Calculated properties

Q: What does PBEsol on HSE06 geometries give for a substitutional vanadium atom in Si (charge -1, spin 1, about Td symmetry, nucleus: V with 4 Si at 2.44 to 2.45 Å, part of the defect and with the most spin) (remark: not checked against measurements)?
A: The ⁵¹V quadrupolar coupling constant is 0.00 MHz.

Task: estimate the DD-PBE0 on HSE06 geometries result for a vanadium-on-Si substitution in α-quartz SiO2 (charge 0, spin 1/2, about C2 symmetry, nucleus: V with 4 O at 1.76 to 1.77 Å, part of the defect and with the most spin) (remark: not checked against measurements).
Answer: ⁵¹V quadrupolar coupling constant 7.85 MHz